Computed values

GAM run on TiSi3NbC5 in P3m1 finished: volume per atom = 12 Å^3/atom
PET-MAD-S 1.6+D3(BJ) (machine-learned potential) run on SiH3F2NOS in P-1, at 0.5 GPa finished: volume per atom = 13 Å^3/atom